Computed values

1. amorphous InGaZnO4 quenched at 270 K/ps, O atom (bonded to 4 In; 3.45 Å from the defect) at an O vacancy holding one H (charge +1; as H on metal; the missing O was bonded to 2 In and 2 Zn; nearest metals Zn at 2.0 Å, Zn at 2.0 Å, In at 2.1 Å, Zn at 3.2 Å and Ga at 3.3 Å): HSE06 on r2SCAN geometries (remark: such values missed their lab check; a learned potential made the glass; includes a lasting rearrangement of the glass) ¹⁷O C_Q 2.29 MHz